Simulation summary

With PBEsol, we obtain for monoclinic SnGeSi₄N₈ (space group Pm, #6) (under uniaxial strain of -1% in the [100] direction) a volume of 11.6 Å³/atom.
Calculations on cubic Cu₆PbWSe₈ (space group F4̄3m, #216) with PBEsol yield a volume of 22.5 Å³/atom.
With HSE06, we obtain for changchengite (IrBiS) (under uniaxial strain of -2.4% in the [001] direction) a volume of 19.1 Å³/atom.
Calculations on Pt7Al (space group Fm-3m) (+2% uniaxial strain along [111]) with r2SCAN yield a volume of 15.1 Å³/atom.